{"compound": "orthorhombic (Pca2_1) Hf0.5Zr0.5O2(001) ferroelectric capacitor with W(110) electrodes at zero bias", "system": "monodomain layer 8 cation planes thick, ordered cation sublattice, abrupt junctions, bcc W strained to be commensurate with the layer, P measured from cubic fluorite, F-rich upper interface (1/2 extra per outermost cation), polarized toward it", "method": "RPBE on r2SCAN+rVV10 geometries", "remark": "not checked against measurements", "out-of-plane electric field in the film (negative if it opposes the polarization) [MV/cm]": 1.4}
{"compound": "β-Si3N4", "space_group": "P63/m", "system": "(C_N + Al_Si) complex, charge +1, spin 1/2, on the N site with 3 Si at a mean 1.73 Å, about C1 symmetry, nucleus: N with 2 Si at 1.71 Å and 1 Al at 1.79 Å, 3.07 Å from the atom with the most spin", "method": "r2SCAN on HSE06 geometries", "remark": "in a test radical the isotropic part was over 25% off the all-electron value", "isotropic ¹⁴N hyperfine coupling a [MHz]": 10.6, "axial ¹⁴N hyperfine coupling b (A∥ = a + 2b) [MHz]": 3.20}
{"compound": "amorphous InGaZnO_x (In/Ga/Zn molar ratio 2/1/2)", "system": "In atom (neighbours O at 2.03, 2.13, 2.17 and 2.35 Å; nearest metal In at 3.00 Å; 2.27 Å from the defect) with the most spin in its sphere at an O vacancy (charge +1; the missing O was bonded to 2 In and 2 Zn; nearest metals In at 2.3 Å, In at 2.3 Å, Zn at 2.7 Å, Zn at 3.1 Å and In at 3.7 Å)", "method": "r²SCAN", "remark": "not checked against measurements; a learned potential made the glass; it may ionize in a larger cell; this method's Ga and In couplings were 30 to 70% too small in two measured radicals; the isotropic part lacks core polarization; this form is never the stable one in HSE06", "isotropic ¹¹⁵In hyperfine coupling [MHz]": 3658, "principal ¹¹⁵In hyperfine value (smallest in size) [MHz]": 3600, "principal ¹¹⁵In hyperfine value (middle in size) [MHz]": 3603, "principal ¹¹⁵In hyperfine value (largest in size) [MHz]": 3773}
{"compound": "AlMeCl2 adsorbed on bare RuAl(110)", "system": "non-dissociative adsorption, θ = 1.00 nm⁻²", "method": "rev-vdW-DF2", "remark": "at best metastable, as a reacted form is lower in r2SCAN+rVV10", "shortest bond from adsorbate Al to surface Ru [Å]": 2.69}
{"compound": "an isolated pair of neutral Li and Ne atoms", "system": "lowest electronic state found, the interaction energy over the bare nuclei's repulsion", "method": "scalar-relativistic r2SCAN", "remark": "not checked against measurements", "screening function (0.6 Å apart)": 0.0993, "screening function (0.7 Å apart)": 0.0713, "screening function (0.8 Å apart)": 0.0491, "screening function (0.9 Å apart)": 0.0331, "screening function (1 Å apart)": 0.0220, "screening function (1.1 Å apart)": 0.0145}
{"compound": "Li2RhAl", "space_group": "F-43m", "system": "r2SCAN structure", "method": "HSE06 + Boltzmann transport with a constant mean free path", "remark": "the same calculation in r2SCAN missed its lab check; the mean Hall coefficient's sign depends on the scattering that is assumed", "ordinary weak-field Hall coefficient at 295 K (negative if electron-like) [×10⁻¹⁰ m³/C]": -0.194}
{"compound": "zinc blende CdS", "space_group": "F-43m", "system": "Sn_S center", "method": "r2SCAN with HSE06 band edges", "remark": "an unsure finite-size correction", "transition level above valence band (+4/+1) [eV]": 0.78, "transition level below conduction band (+4/+1) [eV]": 1.33}
{"compound": "Si(111) surface with each topmost Si atom bonded to one H atom", "system": "etch step (*Si)GeH2Cl + HF(g) → *SiH + GeH2ClF(g) (HF breaking the last Ge-Si back bond), 1.15 nm² supercell", "method": "transition-state theory on HSE06-D3(BJ)//r2SCAN+rVV10", "remark": "r2SCAN+rVV10 missed its lab check on barriers", "log10 of the rate of crossing the barrier in s⁻¹ (from the gas at 1 Torr, per free site, 25 °C)": -28.0, "log10 of the rate of crossing the barrier in s⁻¹ (from the gas at 1 Torr, per free site, 250 °C)": -14.7, "log10 of the rate of crossing the barrier in s⁻¹ (from the gas at 1 Torr, per free site, 600 °C)": -7.6, "log10 of the rate constant of crossing the barrier in s⁻¹ (from the adsorbed state, 25 °C)": -23.0, "log10 of the rate constant of crossing the barrier in s⁻¹ (from the adsorbed state, 250 °C)": -8.0, "log10 of the rate constant of crossing the barrier in s⁻¹ (from the adsorbed state, 600 °C)": -0.1}
{"compound": "the reaction Al(CH3)* → Al* + CH3* on Al/Sc-terminated Al3Sc(111) precovered with 9.5 C per nm²", "system": "1.16 nm² cell", "method": "RPBE//rev-vdW-DF2", "remark": "the surface itself rearranges; the layer rearranges into a higher form than its reference, and a lower one may exist; the layer has a lower arrangement that the search missed; the barrier may be far too high, as the path may not begin at the reactant's lowest pose; may include a further rebuilding of the surface; the top lies below the separated reactants or products", "activation barrier from the adsorbed reactant [eV]": 0.76}
{"compound": "diffusion of the Al self-interstitial in bulk CoAl", "method": "RPBE", "remark": "the same calculation in r2SCAN missed its lab check; the defect's lowest form includes an antisite, and might come apart; a path might leave an antisite behind; not relaxed in its magnetic state", "migration barrier [eV]": 0.62}
{"compound": "SiOCN (amorphous, 11 at% H, model formula Si40O40N18C10H14)", "system": "reaction Si-O + H2 → Si-H + H-O of one molecule with one Si-O bond, lowest among the bonds of this kind examined", "method": "PBE0-D3(BJ) on r2SCAN+rVV10 geometries", "remark": "barely checked against measurements; the glass is a bond-switching model; probably about 0.2 eV too low, to judge by coupled cluster on molecules", "transition-state energy (relative to the free gas and the empty glass) [eV]": 1.63}
{"compound": "zircon-type ZrSiO4", "system": "Al_Si center, at the chemical-potential limit giving the lowest formation energy, Δμ(Al) = -6.62 eV, Δμ(Si) = -7.11 eV (elemental references)", "method": "r2SCAN with HSE06 band edges + a polaron self-interaction correction", "remark": "not checked against measurements", "formation energy with Fermi level at valence band top (charge 0) [eV]": 2.35}
{"compound": "amorphous InGaZnO4 film surface with an areal OH density of 6.9/nm²", "system": "reaction O-H* + Ru(EtCp)2 → O-Ru(EtCp)* + EtCpH (Ru(EtCp)2 = bis(ethylcyclopentadienyl)ruthenium) at a full inhibitor layer of butanethiol (bound by BuSH + OH* → C4H9S* + H2O; 5.2 per nm²), less one molecule per cell,, A = 1.16 nm², P = 10 Pa", "method": "transition-state theory on rev-vdW-DF2//r2SCAN+rVV10", "remark": "not checked against measurements; a higher saddle may lie on the way; a lower path may exist; a spectator ligand has slipped on or left its metal; one patch of a glass that a learned potential made; the reference layer relaxed to a lower form; the slab has a lower form; with estimated vibrations", "Arrhenius activation energy of the reaction from the adsorbed state (250 °C) [eV]": 4.09, "log10 of the rate constant of the reaction from the adsorbed state in s⁻¹ (250 °C)": -26.7, "log10 of the reverse rate constant in s⁻¹ (250 °C)": 11.6, "log10 of the reaction probability per collision (250 °C)": -39.9}
{"compound": "gaseous VO⁻", "system": "triplet, anion of: vanadium monoxide", "method": "B2GP-PLYP-D3(BJ)//ωB97X-D3(BJ)", "remark": "the singlet is spin-contaminated, so the true gap is probably about twice this; spin-contaminated", "electronic energy of the singlet relative to the triplet [eV]": 0.32}
{"compound": "bare C54-TiSi2(001)", "system": "C atom (bonded to 2 H, C and Al; one of 2 alike) of intact adsorbed AlEt3, coverage 0.64 per nm²", "method": "PBEsol ΔSCF on r2SCAN+rVV10 geometries", "remark": "not checked against measurements; the thin slab distorts; the surface is metastable, as it has a lower form", "core-level C 1s binding-energy shift (relative to C bonded to 2 H, C and Al in gaseous AlEt3, after adding the adsorbate-free surface's work function) [eV]": -1.86}
{"compound": "gaseous Al(C2H5)3", "method": "PBE0-D3(BJ)", "dipole moment [D]": 0.00, "HOMO energy [eV]": -6.91, "computed HOMO-LUMO gap [eV]": 6.45, "zero-point energy [kJ/mol]": 506.6, "standard entropy at 298 K [J/(mol K)]": 437}
{"compound": "Be–Ga pair (neutral atoms, isolated)", "system": "lowest potential curve found, separated-atom asymptote set to zero", "method": "scalar-relativistic r2SCAN", "remark": "not checked against measurements", "interaction energy (0.35 Å apart) [eV]": 708.7, "interaction energy (0.4 Å apart) [eV]": 514.4, "interaction energy (0.45 Å apart) [eV]": 382.0, "interaction energy (0.5 Å apart) [eV]": 286.0, "interaction energy (0.6 Å apart) [eV]": 162.3, "interaction energy (0.7 Å apart) [eV]": 95.43}
{"compound": "a free-standing (111) film of 5 cation layers cut from polar orthorhombic (Pca21) Hf0.5Zr0.5O2", "system": "polar axis c, Hf and Zr in alternate planes, at +3% biaxial strain, with 1 × (OH⁻ added on the positive face and H⁺ added on the negative face) per 48 Å² cell", "method": "r2SCAN+rVV10", "remark": "not checked against measurements", "mean cation Bader charge in cation layer 1 (counted from the polarization's positive face) [e]": 2.64, "mean cation Bader charge in cation layer 2 (counted from the polarization's positive face) [e]": 2.67, "mean cation Bader charge in cation layer 3 (counted from the polarization's positive face) [e]": 2.68, "mean cation Bader charge in cation layer 4 (counted from the polarization's positive face) [e]": 2.68, "mean cation Bader charge in cation layer 5 (counted from the polarization's positive face) [e]": 2.65}
{"compound": "BCl3 adsorbate on a clean CoSi2(111) substrate ending in a Si/Co/Si trilayer", "system": "non-dissociative adsorption, θ = 0.91 nm⁻²", "method": "rev-vdW-DF2", "remark": "not checked against measurements; at best metastable, as a reacted form is lower in r2SCAN+rVV10", "adsorption energy (negative if bound) [eV]": -0.43}
{"compound": "clean Si0.75Ge0.25(001)-2×1, strained to the lattice of Si (−1.0%)", "system": "reaction PH3(g) → PH2* + H* (dissociative adsorption; PH2 goes to the Si atom and H to the Ge atom) at the two atoms of one dimer (bare Si and bare Ge), 2.36 nm² cell", "method": "r2SCAN+rVV10", "remark": "one random arrangement of the alloy", "length of the new P-Si bond in the product [Å]": 2.27, "length of the new H-Ge bond in the product [Å]": 1.53}
{"compound": "YAG (Y3Al5O12)", "space_group": "Ia-3d", "system": "W_i center", "method": "G0W0@r2SCAN + r2SCAN relaxation energies", "remark": "a lower state may be missing; spin-orbit coupling matters here, and is left out; less sure for a partly filled d or f shell; an unsure finite-size correction; the host's gap may be too narrow; not converged with the cell's size; not checked against measurements", "transition level above valence band (+6/+5) [eV]": 1.70}
{"compound": "tetragonal Al3Nb", "space_group": "I4/mmm", "system": "Va_Nb center, Al3Ti-type structure", "method": "r²SCAN", "remark": "not checked against measurements; a lower path may exist", "migration volume (in the basal plane) [Å³]": 3.3, "Vineyard attempt frequency (in the basal plane) [THz]": 370, "magnitude of the saddle's imaginary frequency (in the basal plane) [THz]": 1.9}
{"compound": "N interstitial at the asymmetric 70° (10 -6 -4 1)/(8 -6 -2 -9) grain boundary in hcp Ru", "system": "number 67 of 130 candidate sites, most stable first, ranked by a machine-learned force field, solute areal density 0.99 nm⁻²", "method": "r²SCAN", "remark": "not checked against measurements", "segregation energy from its most stable site in bulk Ru (negative if bound) [eV]": -0.64}
{"compound": "TiN(111) with a full monolayer of O at the next-layer N lattice sites and 1/3 ML H bonded to O", "system": "reaction OH* + BuSH → SBu* + H2O (BuSH = butanethiol), A = 0.93 nm², P = 10 Pa", "method": "transition-state theory on rev-vdW-DF2//r2SCAN+rVV10", "remark": "this method missed its lab check on sticking probabilities", "log10 of the net rate per site in s⁻¹, ignoring competing reactions (150 °C)": -28.0, "log10 of the net rate per site in s⁻¹, ignoring competing reactions (250 °C)": -22.9, "log10 of the net rate per site in s⁻¹, ignoring competing reactions (350 °C)": -19.4, "log10 of the net rate per site in s⁻¹, ignoring competing reactions (450 °C)": -16.9}
{"compound": "monoclinic HfO2", "space_group": "P21/c", "system": "Mo_i center, charge +3, spin 1/2, about C1 symmetry, nucleus: O with 1 Mo at 2.04 Å and 3 Hf at 2.17 to 2.18 Å, 2.04 Å from the atom with the most spin", "method": "HSE06", "principal ¹⁷O hyperfine value (smallest in size) [MHz]": 4.32, "principal ¹⁷O hyperfine value (middle in size) [MHz]": 8.71, "principal ¹⁷O hyperfine value (largest in size) [MHz]": -17.4, "core-polarization part of the isotropic ¹⁷O hyperfine coupling [MHz]": 4.09}
{"compound": "reaction 2 AlH3(N(CH3)3)(g) + Rh(CH2CHCH2)(CO)2(g) → RhAl(s) + AlH2(CH2CHCH2)(g) + 2 N(CH3)3(g) + 2 CO(g) + 2 H2(g)", "method": "rev-vdW-DF2", "remark": "this method missed its lab check, putting depositions too far uphill", "electronic reaction energy [eV]": -0.17, "reaction free energy with each gas at 1 bar (200 °C) [eV]": -2.90, "reaction free energy with each gas at 1 bar (300 °C) [eV]": -3.42, "reaction free energy with each gas at 1 bar (400 °C) [eV]": -3.93}
{"compound": "amorphous InGaZnO_x (In/Ga/Zn molar ratio 4/2/3)", "system": "Ga atom (bonded to 4 O; 3.26 Å from the defect) at interstitial H (charge -1; as a hydroxyl; nearest metals Zn at 2.4 Å, Ga at 2.5 Å, Zn at 3.0 Å, In at 3.2 Å and Ga at 3.3 Å)", "method": "r²SCAN", "remark": "not checked against measurements; a learned potential made the glass; it may ionize in a larger cell; metals trap two of the electrons, and in HSE06 such forms are almost never as stable as charge +1; includes a lasting rearrangement of the glass; without the cell's charged background, about 0.2 eV higher per unit of positive charge; with the core hole its sign may differ", "initial-state Ga 1s binding-energy shift (relative to its element's mean in the defect-free film) [eV]": 0.20, "initial-state Ga 1s binding-energy shift (relative to the same atom without the defect) [eV]": 0.04}
{"compound": "amorphous In-Ga mixed oxide with a molar In-to-Ga ratio of 1:5", "system": "In atom (bonded to 5 O; 2.83 Å from the defect) at interstitial H (charge -1; as H on metal; nearest metals Ga at 1.7 Å, In at 2.3 Å, Ga at 2.5 Å, In at 2.8 Å and In at 3.1 Å)", "method": "r²SCAN", "remark": "not checked against measurements; a learned potential made the glass; usually not the lowest form at this charge; without the cell's charged background, about 0.2 eV higher per unit of positive charge; with the core hole its sign may differ", "initial-state In 1s binding-energy shift (relative to its element's mean in the defect-free film) [eV]": -0.32, "initial-state In 1s binding-energy shift (relative to the same atom without the defect) [eV]": -0.05}
{"compound": "Hf–O bond cleavage in Hf(OH)3-OHf(OH)3 (a cluster model of HfO2) by OH⁻ in aqueous solution", "system": "extra explicit H2O: 4, etchant: 1 mol/L, reaction type: hydrolysis", "method": "ωB97M-V/C-PCM//B3LYP-D4", "remark": "this method missed its lab check; the change with temperature is unreliable; the metal has fewer neighbors than in many solids, so may react far more easily than its film; the metal may hold too few waters; ωB97M-V's barriers on metals are below measured ones; forms with a further bridge, which can be much lower, were left out", "log10 of the Eyring rate per bond in s⁻¹ (80 °C, 1 mol/L of etchant)": 2.8}
{"compound": "surface reaction CH3CCHC(CH2)O(ads) + O(ads) → CH3CCHC(CH)O(ads) + OH(ads) on Mo(321)", "method": "r2SCAN+rVV10//rev-vdW-DF2", "remark": "not checked against measurements", "reaction energy (each species adsorbed separately) [eV]": 0.41}
{"compound": "formation of SnF(OH)3 and Zn(OH)2(H2O)2 from HF and Zn(OH)(OSn(OH)3)(H2O)2 in aqueous solution", "system": "in pure water, 1 M undissociated molecules, continuum solvation only", "method": "PBE0-D3(BJ)/SMD//B3LYP-D4", "remark": "checked against only a few measurements; the continuum hydrates HF too weakly", "Gibbs energy of reaction at 25 °C [kJ/mol]": -21.2}
{"compound": "gaseous TeOF2", "system": "name: difluorooxotellurium", "method": "r2SCAN-D4//ωB97X-D3(BJ)", "remark": "not checked against measurements", "vertical ionization energy [eV]": 11.38, "adiabatic ionization energy [eV]": 10.96, "vertical electron affinity [eV]": 0.61, "anion vertical detachment energy [eV]": 3.38}